We ran r²SCAN+U+rVV10 on TiKCl3 (C2/m) and found that its formation energy is -2.04 eV per atom.
We ran r²SCAN+U on orthorhombic AlCrF$_5$Hg$_2$ (Cmmm, no. 65) and found that its volume is 17.6 Å³ per atom.
When K2CuBi (Cmcm) is calculated with DFT-PBE, the formation energy is -0.23 eV per atom.
We ran r²SCAN+U on rhombohedral CoLi$_2$Mn$_3$O$_8$ (R$\bar{3}$m, no. 166) and found that its net magnetic moment is 0.43 μB per atom.
When cubic BiLiRh (F$\bar{4}$3m, no. 216) is calculated with DFT-r2SCAN, the density is 8.79 g/cm³, the cohesive energy is 3.35 eV/atom and the states at Fermi level is 0.61 per eV per atom.
We ran DFT-HSE06 on Tl2BaCaP2O8 (P-3m1) and found that its net magnetic moment is 0.00 μB per atom.
When monoclinic HgCH$_3$Cl (P2$_1$/m, no. 11) is calculated with DFT-HSE06, the computed band gap is 4.95 eV.
We ran r²SCAN+U+rVV10 on Fe2(OH)2F4·3H2O (C2) and found that its formation energy is -1.57 eV per atom.
When PtI3Cl (P-1) is calculated with r²SCAN+rVV10, the formation energy is -0.30 eV per atom.
We ran DFT-r2SCAN on tetragonal F$_8$Li$_2$U (I4/mmm, no. 139) and found that its computed least direct gap is 3.07 eV.
We ran r²SCAN+rVV10 on Cs3La2Bi3 (Pmmn) and found that its volume is 49.1 Å³ per atom.
We ran DFT-HSE06 on orthorhombic Li$_5$OP (Pnma, no. 62) and found that its computed band gap is 2.61 eV.
We ran r²SCAN+rVV10 on I-copper(I) tetrathiomolybdate and found that its density is 4.02 g/cm³, its energy above competing phases is 64 meV/atom and its cohesive energy is 4.32 eV/atom.
We ran DFT-HSE06 on tetragonal lithium carbodiimide (Li$_2$CN$_2$) (I4/mmm, no. 139) and found that its computed band gap is 4.89 eV.
When triclinic La$_4$O$_{12}$Zr$_3$ (P$\bar{1}$, no. 2) is calculated with DFT-PBE, the net magnetic moment is 0.00 μB per atom.
When tetragonal Al$_3$Zr$_5$ (I4/mcm, no. 140) is calculated with DFT-PBE, the volume is 20.7 Å³ per atom.
When CaTaB4 (P6/mmm) is calculated with DFT-PBE, the shear modulus is 186.2 GPa and the Young's modulus is 422 GPa.
When Na2BaHgP2 (Pmc21) is calculated with r²SCAN+rVV10, the shear modulus is 18.7 GPa and the Young's modulus is 47.8 GPa.
We ran DFT-r2SCAN on ZnIn2Te4 (I-4) and found that its volume is 34.3 Å³ per atom.
When monoclinic FeMnO$_5$V (C2/c, no. 15) is calculated with a study of an altermagnet's splitting in HSE06 (with r²SCAN+U's k-mesh correction) (remark: from a coarse k-mesh), the mean altermagnetic splitting in HSE06 is 0.125 eV.
We ran DFT-r2SCAN on tetragonal C$_4$UW$_4$ (I4/m, no. 87) and found that its formation energy is -0.16 eV per atom.
When trigonal CsMo$_2$O$_8$V (P$\bar{3}$m1, no. 164) is calculated with DFT-PBE, the net magnetic moment is 0.17 μB per atom.
When orthorhombic gallium niobate (GaNbO$_4$) (Pnc2, no. 30) is calculated with DFT-r2SCAN, the bulk modulus is 200 GPa.
When Rb2AgO2 (Immm) is calculated with DFT-r2SCAN (remark: the crystal is unstable), the energy to give off O2 is 0.14 eV per molecule.